{"compound": "rearranged form of fluorinated monoclinic HfO2(-111), with F, after adsorbing 4.6 HF per nm²", "system": "removal of one surface atom as H2O(g), 1.31 nm² cell", "method": "RPBE//r2SCAN+rVV10", "remark": "not checked against measurements; a rebuilt layer, which a real surface needn't reach; an upper bound", "removal energy (at the easiest site found, with any ligands taken from the surface) [eV]": 0.41}
{"compound": "initially clean ZrN(100) with 7.2 nm⁻² N exchanged for O", "system": "removal of one surface atom as Zr(g), A = 0.84 nm² per surface cell", "method": "r2SCAN+rVV10", "remark": "not checked against measurements; an upper bound", "removal energy (at the easiest site found, with any ligands taken from the surface) [eV]": 6.83}
{"compound": "hydroxylated m-ZrO2(001) (7.5 bridging OH/nm²) after adsorption of 3.7 HF/nm²", "system": "removal of one surface atom as ZrF4(g), A = 1.07 nm² per surface cell", "method": "RPBE//r2SCAN+rVV10", "remark": "not checked against measurements; an upper bound", "removal energy (at the easiest site found, with any ligands taken from the surface) [eV]": 2.64}
{"compound": "HCl-loaded (6.5 per nm²) AlN(10-10) with one OH bound to each top Al and one H bound to each top N", "system": "removal of one surface atom as AlCl3(g), A = 0.93 nm² per surface cell", "method": "RPBE//r2SCAN+rVV10", "remark": "not checked against measurements; a rebuilt layer, which a real surface needn't reach; an upper bound; the starting surface has a lower form", "removal energy (at the easiest site found, with any ligands taken from the surface) [eV]": 2.06}
{"compound": "TiO2(110) (rutile, initially clean) + 5.2 HBr(ads) per nm²", "system": "removal of one surface atom as TiBr4(g), A = 1.15 nm² per surface cell", "method": "HSE06//r2SCAN+rVV10", "remark": "not checked against measurements; a rebuilt layer, which a real surface needn't reach; an upper bound; sensitive to the slab's thickness", "removal energy (at the easiest site found, with any ligands taken from the surface) [eV]": 1.89}
{"compound": "Si(111)-(2×2) with adatoms and rest atoms and 3.9 HBr nm⁻² adsorbed on the initially clean surface", "system": "removal of one surface atom as SiBr4(g), A = 1.53 nm² per surface cell", "method": "rev-vdW-DF2//r2SCAN+rVV10", "remark": "not checked against measurements; a rebuilt layer, which a real surface needn't reach; an upper bound", "removal energy (at the easiest site found, with any ligands taken from the surface) [eV]": 4.43}
{"compound": "initially clean Rh(111) after adsorption of 24.1 H atoms per nm²", "system": "removal of one surface atom as RhH(g), A = 0.75 nm² per surface cell", "method": "r2SCAN+rVV10", "remark": "not checked against measurements; a rebuilt layer, which a real surface needn't reach; an upper bound; r2SCAN+rVV10's magnetism here may be an artefact", "removal energy (at the easiest site found, with any ligands taken from the surface) [eV]": 5.31}
{"compound": "GaN(0001), with OH on three in four of the top Ga atoms and H2O on the rest, after replacing 5.7 OH per nm² by Cl", "system": "removal of one surface atom as GaCl3(g), 1.05 nm² cell", "method": "r2SCAN+rVV10", "remark": "not checked against measurements; a rebuilt layer, which a real surface needn't reach; an upper bound; the polar slab has an unscreened field; the starting surface has a lower form", "removal energy (at the easiest site found, with any ligands taken from the surface) [eV]": 6.06}
{"compound": "initially clean Mo(100) after adsorption of 15.2 Br atoms per nm²", "system": "removal of one surface atom as MoBr5(g), A = 0.79 nm² per surface cell", "method": "r2SCAN+rVV10", "remark": "not checked against measurements; a rebuilt layer, which a real surface needn't reach; an upper bound; r2SCAN+rVV10's magnetism here may be an artefact", "removal energy (at the easiest site found, with any ligands taken from the surface) [eV]": 1.81}
{"compound": "initially clean Ag(111) after adsorption of 3.5 O atoms per nm²", "system": "removal of one surface atom as AgO(g), A = 0.86 nm² per surface cell", "method": "rev-vdW-DF2//r2SCAN+rVV10", "remark": "not checked against measurements; an upper bound", "removal energy (at the easiest site found, with any ligands taken from the surface) [eV]": 4.20}
{"compound": "4H-SiC(0001)–H (one H per topmost Si) after Br substitution at 12.2 sites per nm²", "system": "removal of one surface atom as CBr4(g), A = 0.98 nm² per surface cell", "method": "HSE06//r2SCAN+rVV10", "remark": "not checked against measurements; a rebuilt layer, which a real surface needn't reach; an upper bound; on the hexagonally stacked one of this polytype's two terraces", "removal energy (at the easiest site found, with any ligands taken from the surface) [eV]": 4.36}
{"compound": "restructured C54 TiSi2(001) with 7.7 F nm⁻² adsorbed on the initially bare surface", "system": "removal of one surface atom as SiF4(g), A = 1.57 nm² per surface cell", "method": "rev-vdW-DF2//r2SCAN+rVV10", "remark": "not checked against measurements; a rebuilt layer, which a real surface needn't reach; an upper bound", "removal energy (at the easiest site found, with any ligands taken from the surface) [eV]": 0.53}
{"compound": "rearranged form of fluorinated hexagonal La2O3(0001), with F, after adsorbing 5.0 HF per nm²", "system": "removal of one surface atom as H2O(g), A = 1.20 nm² per surface cell", "method": "HSE06//r2SCAN+rVV10", "remark": "not checked against measurements; a rebuilt layer, which a real surface needn't reach; an upper bound", "removal energy (at the easiest site found, with any ligands taken from the surface) [eV]": 1.24}
{"compound": "reconstructed amorphous Si3N4 containing F and NH, after uptake of 5.2 HF per nm²", "system": "removal of one surface atom as NH3(g), A = 1.16 nm² per surface cell", "method": "rev-vdW-DF2//r2SCAN+rVV10", "remark": "not checked against measurements; a rebuilt layer, which a real surface needn't reach; an upper bound; one patch of a glass that a learned potential made", "removal energy (at the easiest site found, with any ligands taken from the surface) [eV]": 1.16}
{"compound": "initially clean Nb(110) after adsorption of 9.8 N atoms per nm²", "system": "removal of one surface atom as Nb(g), A = 0.92 nm² per surface cell", "method": "r2SCAN+rVV10", "remark": "not checked against measurements; a rebuilt layer, which a real surface needn't reach; an upper bound", "removal energy (at the easiest site found, with any ligands taken from the surface) [eV]": 7.35}
{"compound": "diamond(100)-(2×1), with one H on each dimer atom, after replacing 4.0 H per nm² by Br", "system": "removal of one surface atom as CBr4(g), A = 1.01 nm² per surface cell", "method": "HSE06//r2SCAN+rVV10", "remark": "not checked against measurements; an upper bound", "removal energy (at the easiest site found, with any ligands taken from the surface) [eV]": 12.00}
{"compound": "monolayer MoS2, after replacing 8.6 S per nm² by F", "system": "removal of one surface atom as MoF6(g), 1.40 nm² cell", "method": "RPBE//r2SCAN+rVV10", "remark": "not checked against measurements; a rebuilt layer, which a real surface needn't reach; an upper bound", "removal energy (at the easiest site found, with any ligands taken from the surface) [eV]": 6.76}
{"compound": "W(110), with half a layer of O in threefold hollows (2×1)", "system": "removal of one surface atom as W(g), 1.13 nm² cell", "method": "RPBE//r2SCAN+rVV10", "remark": "not checked against measurements; an upper bound", "removal energy (at the easiest site found, with any ligands taken from the surface) [eV]": 8.73}
{"compound": "Br/InP(110) with 16.3 Br atoms nm⁻² adsorbed on the originally clean surface", "system": "removal of one surface atom as InBr3(g), A = 1.47 nm² per surface cell", "method": "HSE06//r2SCAN+rVV10", "remark": "not checked against measurements; a lower structure may exist; a rebuilt layer, which a real surface needn't reach; an upper bound", "removal energy (at the easiest site found, with any ligands taken from the surface) [eV]": -0.14}
{"compound": "fluorinated MgO(111) (13.1 nm⁻² bridging F) after adsorption of 8.7 nm⁻² HF", "system": "removal of one surface atom as H2O(g), A = 0.92 nm² per surface cell", "method": "RPBE//r2SCAN+rVV10", "remark": "not checked against measurements; a rebuilt layer, which a real surface needn't reach; an upper bound", "removal energy (at the easiest site found, with any ligands taken from the surface) [eV]": 0.65}
{"compound": "SrO-terminated tetragonal SrTiO3 (001), originally clean, after adsorbing 2.5 HCl per square nanometre", "system": "removal of one surface atom as H2O(g), A = 1.21 nm² per surface cell", "method": "rev-vdW-DF2//r2SCAN+rVV10", "remark": "not checked against measurements; an upper bound", "removal energy (at the easiest site found, with any ligands taken from the surface) [eV]": 1.20}
{"compound": "initially clean Ru(10-10) after adsorption of 13.1 H atoms per nm²", "system": "removal of one surface atom as Ru(g), A = 0.92 nm² per surface cell", "method": "rev-vdW-DF2//r2SCAN+rVV10", "remark": "not checked against measurements; an upper bound; r2SCAN+rVV10's magnetism here may be an artefact", "removal energy (at the easiest site found, with any ligands taken from the surface) [eV]": 8.34}
{"compound": "originally bare VN(100) in which 6.0 N per nm² were replaced by 3 Cl apiece", "system": "removal of one surface atom as VCl(g), A = 0.67 nm² per surface cell", "method": "r2SCAN+rVV10", "remark": "not checked against measurements; a rebuilt layer, which a real surface needn't reach; an upper bound; its electronic state is in doubt", "removal energy (at the easiest site found, with any ligands taken from the surface) [eV]": 5.35}
{"compound": "initially bare rutile SnO2(110), after adsorbing 3.1 H per nm²", "system": "removal of one surface atom as H2O(g), 1.29 nm² cell", "method": "RPBE//r2SCAN+rVV10", "remark": "not checked against measurements; a rebuilt layer, which a real surface needn't reach; an upper bound; electrons probably enter the slab's conduction band, so it's sensitive to the cell and method; sensitive to the slab's thickness", "removal energy (at the easiest site found, with any ligands taken from the surface) [eV]": 1.58}
{"compound": "asymmetric-dimer Si0.5Ge0.5(100)-p(2×2) dosed from the pristine state to 3.3 adsorbed H per nm²", "system": "removal of one surface atom as GeH(g), A = 1.23 nm² per surface cell", "method": "HSE06//r2SCAN+rVV10", "remark": "not checked against measurements; an upper bound; one random arrangement of the alloy", "removal energy (at the easiest site found, with any ligands taken from the surface) [eV]": 5.82}
{"compound": "Ge(100)-(2×1):H (one H on each dimer atom) with 3.1 H per nm² replaced by Cl", "system": "removal of one surface atom as GeCl2(g), A = 1.28 nm² per surface cell", "method": "r2SCAN+rVV10", "remark": "not checked against measurements; an upper bound", "removal energy (at the easiest site found, with any ligands taken from the surface) [eV]": 4.16}
{"compound": "initially bare TiN(100), after adsorbing 8.4 I per nm²", "system": "removal of one surface atom as TiI4(g), 0.71 nm² cell", "method": "rev-vdW-DF2//r2SCAN+rVV10", "remark": "not checked against measurements; an upper bound", "removal energy (at the easiest site found, with any ligands taken from the surface) [eV]": 3.28}
{"compound": "otherwise bare amorphous InGaZnO4 slab carrying 3.4 adsorbed HF per nm²", "system": "removal of one surface atom as InF3(g), A = 1.16 nm² per surface cell", "method": "HSE06//r2SCAN+rVV10", "remark": "not checked against measurements; a rebuilt layer, which a real surface needn't reach; an upper bound; one patch of a glass that a learned potential made", "removal energy (at the easiest site found, with any ligands taken from the surface) [eV]": 5.38}
{"compound": "initially bare GaAs(110), after adsorbing 13.3 Cl per nm²", "system": "removal of one surface atom as GaCl3(g), 1.35 nm² cell", "method": "RPBE//r2SCAN+rVV10", "remark": "not checked against measurements; a rebuilt layer, which a real surface needn't reach; an upper bound", "removal energy (at the easiest site found, with any ligands taken from the surface) [eV]": -0.17}
{"compound": "initially clean bixbyite Y2O3(111) after adsorption of 9.3 HBr/nm²", "system": "removal of one surface atom as YBr3(g), A = 1.94 nm² per surface cell", "method": "rev-vdW-DF2//r2SCAN+rVV10", "remark": "not checked against measurements; a rebuilt layer, which a real surface needn't reach; an upper bound", "removal energy (at the easiest site found, with any ligands taken from the surface) [eV]": 2.47}
{"compound": "initially clean Au(100) after adsorption of 5.9 Cl atoms per nm²", "system": "removal of one surface atom as AuCl(g), A = 1.34 nm² per surface cell", "method": "rev-vdW-DF2//r2SCAN+rVV10", "remark": "not checked against measurements; an upper bound", "removal energy (at the easiest site found, with any ligands taken from the surface) [eV]": 3.12}
{"compound": "initially clean Co(0001) after adsorption of 9.5 Cl atoms per nm²", "system": "removal of one surface atom as CoCl2(g), A = 0.63 nm² per surface cell", "method": "RPBE//r2SCAN+rVV10", "remark": "not checked against measurements; an upper bound", "removal energy (at the easiest site found, with any ligands taken from the surface) [eV]": 0.84}